Compound, Symmetry, System, Functional, Remark, Result
Zr₄CN₃, "Pm-3m, #221", (001)-plane biaxial strain: -4.5%, PET-MAD-S 1.6 (machine-learned potential), -, energy difference ΔE with respect to the unstrained lattice 100.2 meV atom⁻¹; mean in-plane stress σ_∥ (positive = tensile) -32.70 GPa
Ni5Au3, I4/mmm, "-3% biaxial strain in the (110) plane, other dimensions held", EAM (force field), -, energy difference ΔE with respect to the unstrained lattice 24.07 meV atom⁻¹; mean in-plane stress σ_∥ (positive = tensile) -10.67 GPa
In₃GaAl₂N₆, "P3m1, #156", "uniaxially strained by +1.5% along [1-100], zero transverse strain", PET-MAD-S 1.6+D3(BJ) (machine-learned potential), -, energy difference ΔE with respect to the unstrained lattice 2.442 meV atom⁻¹; σ_uniaxial (tensile > 0) 4.014 GPa
SnGeBi₄Te₈, -, "free-standing 2D crystal, uniaxially strained in-plane by +1%, normal to a shortest lattice vector", GGA-PBEsol, -, energy difference ΔE with respect to the unstrained lattice 0.485 meV atom⁻¹; uniaxial stress (tension positive) 0.749 N/m
Ni₂GeSi, "Pmc2₁, #26", "(001) biaxial strain, ε_∥ = +2.4%, ε_⊥ = 0", MACE-MPA-0 (machine-learned potential), -, energy difference ΔE with respect to the unstrained lattice 12.87 meV atom⁻¹; mean in-plane stress σ_∥ (positive = tensile) 6.237 GPa
WRe, Cmmm, "+2% biaxial strain in the (100) plane, other dimensions held", SevenNet-l3i5 (machine-learned potential), -, energy difference ΔE with respect to the unstrained lattice 25.71 meV atom⁻¹; mean in-plane stress σ_∥ (positive = tensile) 12.55 GPa
Zr₃Mo₃Si₂, "R32, #155", (0001)-plane biaxial strain: +2%, PET-OMAD-S (machine-learned potential), -, energy difference ΔE with respect to the unstrained lattice 11.39 meV atom⁻¹; mean in-plane stress σ_∥ (positive = tensile) 5.388 GPa
lanthanum aluminate (LaAlO₃), "I4/mcm, #140", +4.5% shear deformation between [110] and [001], r²SCAN, -, energy difference ΔE with respect to the unstrained lattice 10.04 meV atom⁻¹; shear stress 7.031 GPa
InGaAlP₃, "Cm, #8", (100)-plane biaxial strain: -0.8%, MACE-MPA-0 (machine-learned potential), -, energy difference ΔE with respect to the unstrained lattice 1.438 meV atom⁻¹; mean in-plane stress σ_∥ (positive = tensile) -1.272 GPa
InGa2Al2P5, Imm2, -1.2% biaxial strain in the (010) plane, PET-OMat-S (machine-learned potential), -, energy difference ΔE with respect to the unstrained lattice 2.979 meV atom⁻¹; mean in-plane stress σ_∥ (positive = tensile) -1.870 GPa
B1 lead sulfide, -, +0.75% uniaxial deformation along [001], GGA-PBEsol, -, energy difference ΔE with respect to the unstrained lattice 0.639 meV atom⁻¹; σ_uniaxial (tensile > 0) 1.045 GPa
wurtzite aluminum phosphide, -, (0001)-plane biaxial strain: +2%, revPBE+D3(BJ), -, energy difference ΔE with respect to the unstrained lattice 9.493 meV atom⁻¹; mean in-plane stress σ_∥ (positive = tensile) 3.776 GPa
In₂Ga₂N₃As, "Pm, #6", +1.5% uniaxial deformation along [100], PET-OMAD-S (machine-learned potential), -, energy difference ΔE with respect to the unstrained lattice 1.882 meV atom⁻¹; σ_uniaxial (tensile > 0) 2.559 GPa
CdHgTe₂, "P3m1, #156", +1% uniaxial deformation along [11-20], GGA-PBEsol, -, energy difference ΔE with respect to the unstrained lattice 0.357 meV atom⁻¹; σ_uniaxial (tensile > 0) 0.354 GPa
trigonal tellurium, -, (0001)-plane biaxial strain: -1%, PBE+D4, -, energy difference ΔE with respect to the unstrained lattice 0.912 meV atom⁻¹; mean in-plane stress σ_∥ (positive = tensile) -0.467 GPa
K₄CuAlF₈, "C2/m, #12", (001)-plane biaxial strain: -1%, PET-OMat-S (machine-learned potential), -, energy difference ΔE with respect to the unstrained lattice 0.824 meV atom⁻¹; mean in-plane stress σ_∥ (positive = tensile) -0.806 GPa
beta-HfMo2O8, C2/c, +1% biaxial strain in the (001) plane, SevenNet-0 (machine-learned potential), -, energy difference ΔE with respect to the unstrained lattice 1.292 meV atom⁻¹; mean in-plane stress σ_∥ (positive = tensile) 1.510 GPa
GaAlO₃, "R3c, #161", (0001)-plane biaxial strain: -1.5%, PET-OMat-S+D3(BJ) (machine-learned potential), -, energy difference ΔE with respect to the unstrained lattice 6.541 meV atom⁻¹; mean in-plane stress σ_∥ (positive = tensile) -7.788 GPa
HfMoO5, Pm, +1.5% biaxial strain in the (001) plane, PET-OMat-S+D3(BJ) (machine-learned potential), -, energy difference ΔE with respect to the unstrained lattice 4.905 meV atom⁻¹; mean in-plane stress σ_∥ (positive = tensile) 3.740 GPa
Ga2TeSe, R3m, -2.25% biaxial strain in the (0001) plane, MACE-MPA-0+D3(BJ) (machine-learned potential), -, energy difference ΔE with respect to the unstrained lattice 7.325 meV atom⁻¹; mean in-plane stress σ_∥ (positive = tensile) -1.974 GPa
Ge₄Si₅C₅, "Cm, #8", -3.6% uniaxial deformation along [100], PET-OMat-S (machine-learned potential), -, energy difference ΔE with respect to the unstrained lattice 8.185 meV atom⁻¹; σ_uniaxial (tensile > 0) -5.282 GPa
TaNb₄P₅, "P-6m2, #187", (0001)-plane biaxial strain: -1%, PET-MAD-S 1.6 (machine-learned potential), -, energy difference ΔE with respect to the unstrained lattice 2.741 meV atom⁻¹; mean in-plane stress σ_∥ (positive = tensile) -2.790 GPa
Fe₃Ni₃Se₈, "C2/m, #12", "(001) biaxial strain, ε_∥ = -4.5%, ε_⊥ = 0", DFT-LDA, doubtful, energy difference ΔE with respect to the unstrained lattice 61.34 meV atom⁻¹
Bi2O2Se, I4/mmm, "+3.6% biaxial strain in the (110) plane, other dimensions held", PET-OMAD-S (machine-learned potential), -, energy difference ΔE with respect to the unstrained lattice 25.21 meV atom⁻¹; mean in-plane stress σ_∥ (positive = tensile) 5.635 GPa